First-principles data

Crystal & Space group & System & Functional & Remark & Result \\
\hline
gold (Au) & Fm-3m, No. 225 & CTB on (111), biaxially stretched by 2% in the plane & DFT-r2SCAN & rough & expansion normal to the fault plane 0.03 Å \\
the reaction NH2* → NH* + H* on Si-terminated CoSi2(111) & - & - & harmonic transition-state theory on optB88-vdW//rev-vdW-DF2 & the same calculation in rev-vdW-DF2 missed its lab check on barriers & log₁₀ of the forward rate constant k_f (s⁻¹) at 200 °C -1.0; log₁₀ of the forward rate constant k_f (s⁻¹) at 300 °C 1.5; log₁₀ of the forward rate constant k_f (s⁻¹) at 400 °C 3.2; log10 of the site-normalized backward rate constant in s⁻¹ at unit coverages, 300 °C 7.0 \\
clean molybdenum (110) surface & - & reaction Mo(cht)(CO)3 → Mo(cht)(CO)2* + CO* (Mo(cht)(CO)3 = tricarbonyl(cycloheptatriene)molybdenum) at a full inhibitor layer of 3-hexyne (bound by hexyne → C6H9* + ½ H2; 3.3 per nm²), less one molecule per cell,, A = 1.54 nm², P = 10 Pa & transition-state theory on rev-vdW-DF2//r2SCAN+rVV10 & not checked against measurements; a spectator ligand has slipped on or left its metal; from a constrained structure, not a true saddle; with estimated vibrations & log₁₀ of the net reaction rate per surface site (s⁻¹) at 150 °C, side reactions ignored 4.2; log₁₀ of the net reaction rate per surface site (s⁻¹) at 250 °C, side reactions ignored 4.1; log₁₀ of the net reaction rate per surface site (s⁻¹) at 350 °C, side reactions ignored 3.9 \\
amorphous In-Ga oxide (In:Ga = 2:1) & - & In atom (bonded to 5 O; to 6 O without the defect; 2.71 Å from the defect) at an O vacancy (charge +2; the missing O was bonded to 3 In and 1 Ga; nearest metals In at 2.1 Å, Ga at 2.1 Å, In at 2.4 Å, In at 2.7 Å and Ga at 3.1 Å) & DFT-r2SCAN & such values missed their lab check, which had only other elements; a learned potential made the glass & QCC C_Q for In-115 250 MHz; electric field gradient asymmetry parameter 0.62 \\
the gas-phase dissociative electron attachment e⁻ + HfClBr2 → HfBr2⁻ + Cl & - & - & B2GP-PLYP-D3(BJ)//ωB97X-D3(BJ) & not checked against measurements & thermochemical onset at 0 K 3.77 eV \\
gaseous Ga(NH2)2 & - & name: diamidogallium & binary-encounter-Bethe (BEB) theory on Hartree-Fock orbitals with an ωB97M-V threshold & not checked against measurements & maximum total electron-impact ionization cross section 8.17 Å²; incident electron energy at maximum ionization cross section 77 eV \\
dissociative electron attachment to gas-phase RuH(PF3)4 forming PF3⁻ and RuH(PF3)3 & - & - & ωB97M-V//ωB97X-D3(BJ) & not checked against measurements & thermochemical onset at 0 K 2.10 eV \\
densified amorphous SiO2 & - & one CO2 molecule, at one cell's lowest site, centred 2.48 Å from the nearest atom of the undisturbed glass, closest contact C to O 2.58 Å, at rest & r2SCAN+rVV10 & the glass is a bond-switching model & guest harm. vib. freq. (7th highest, glass fixed) 130 1/cm; guest harm. vib. freq. (8th highest, glass fixed) 100 1/cm; guest harm. vib. freq. (9th highest, glass fixed) 90 1/cm \\
Pca2₁ HfO2 with 3.12% Pb on cation sites, compensated by vacancies on 1.56% of O sites & - & stress-free, single Hf31PbO63 special quasirandom structure, collective polarization reversal through the Pbcm intermediate with oxygen crossing the cation planes & r2SCAN+rVV10 & - & mean anion displacement between the two polarization states, relative to the cations 0.676 Å; average dynamical charge per anion along the switching path -2.07 e \\
Ga0.75Sc0.25N, layered hexagonal, buckling suppressed by constraint, Y dopant on 4.17% of cation sites & - & fully relaxed, single Ga34Sc12Y2N48 SQS & r2SCAN+rVV10 & - & effective coordination number of nitrogen 4.0; average bond length of N 2.028 Å \\
Mg-substituted rutile TiO2 (8-f.u. supercell, 1 Mg_Ti, 1 oxygen vacancy) & - & most energetically favorable configuration examined, (001) film with 0% biaxial misfit strain, symmetry Cm, ideal rutile parent-cell axes a ≤ b & DFT-PBEsol & not checked against measurements; the cell is polar, so this may be a frozen ferroelectric's response; undoped rutile TiO2 comes out much too soft; includes local shifts around the defects & ionic polarization P_ion (nominal charges) 16.1 μC cm⁻² \\
amorphous gallium-zinc oxide (5:1 Ga:Zn) & - & Ga atom (bonded to 5 O; 3.13 Å from the defect) at an O vacancy (charge +2; the missing O was bonded to 3 Ga and 1 Zn; nearest metals Ga at 2.1 Å, Ga at 2.3 Å, Ga at 2.8 Å, Zn at 2.9 Å and Ga at 3.1 Å) & LAK on r2SCAN geometries & such values missed their lab check; a learned potential made the glass; includes a lasting rearrangement of the glass & ⁷¹Ga quadrupolar coupling constant C_Q 19.7 MHz \\